{"compound": "half-Heusler ScAuPb", "method": "PET-MAD-S 1.6 (machine-learned potential)", "volume [Å³/atom]": 24}
{"compound": "LiTlS", "space_group": "P3m1", "method": "r2SCAN meta-GGA", "volume [Å³/atom]": 25}
{"compound": "SrPtAs2", "space_group": "P2/m", "method": "r2SCAN meta-GGA", "volume [Å³/atom]": 24}
{"compound": "ordered Cd0.25Zn0.75Te0.25S0.25Se0.5", "space_group": "Amm2", "method": "HSE06 hybrid DFT", "volume [Å³/atom]": 25}